First-principles data

We ran DFT-HSE06 on a regular Si-Si bond with added 2 H near the interface of SiO2 on Si0.75Ge0.25(001) strained to Si (1.5 Å into the Si0.75Ge0.25 from interface 1) (remark: one site in one model) and found that its total spin magnetization in charge state +2 is 0.00 Bohr magnetons.
When an Al vacancy near the interface of a Si3N4 layer on the polar faces of Al0.25Ga0.75N (1.4 Å into the Al0.25Ga0.75N from interface 2, the N face, (000-1), of Al0.25Ga0.75N against Si3N4, at a site bonded to 4 N) is calculated with DFT-HSE06 (remark: one site in one model), the total spin magnetization in charge state -1 is 2 Bohr magnetons, the R_min(N-N) across the vacancy (charge -1) is 1.26 Å and the highest Hirshfeld atomic spin density, on N, q = -1 is 0.88 Bohr magnetons.
When a Ge dangling bond (backed by two Ge and one Si) with N in place of the Ge near the interface of SiO2 on relaxed Si0.25Ge0.75(001) (0.5 Å into the Si0.25Ge0.75 from interface 2) is calculated with DFT-HSE06 (remark: one site in one model), the total spin magnetization in charge state 0 is 0.00 Bohr magnetons, the shortest bond distance from the N atom, to a neighbouring Si, charge state 0 is 1.736 Å and the IAO atomic charge of N for the defect in charge state 0 is -0.92 e.
We ran DFT-HSE06 on a complex of one oxygen vacancy and 2 fluorine atoms near the interface of Al2O3 on Si(001) (0.2 Å into the amorphous Al2O3 from interface 1, the upper (001) face of Si against Al2O3) (remark: one site in one model) and found that its total spin magnetization in charge state 0 is 0.00 Bohr magnetons.